First-principles data

At the SG4 level, CdSnHg4Zn2Te8 in Cm, No. 8 (remark: doubtful: the gap is so narrow that the bands may be crossed or inverted) shows a theoretical smallest direct gap of 0.052 eV.
At the DFT-r2SCAN level, HgSe in P3221, No. 154 (under uniaxial strain of +2.4% in the [1-100] direction) shows a theoretical smallest direct gap of 1.353 eV. Experimentally, unstrained HgSe (F-43m) has a band gap of 0.0 eV (zero-gap material).
At the DSH level, AlNbO4 in P21212, No. 18 ((100) biaxial strain, ε = +0.5%) shows a theoretical smallest direct gap of 4.847 eV.
According to evGW0@r2SCAN, BiS2 in C2/m (-0.8% uniaxial strain along [001]) has a theoretical smallest direct gap of 1.771 eV.